DFT results

GGA-PBEsol predicts that rhombohedral YBiGa₂O₆ [R3, rhombohedral] (remark: doubtful: it includes the strain energy of another functional's geometry) has a mixing enthalpy with respect to R3c BiGaO₃ and R3c YGaO₃ of 9.500 meV/atom.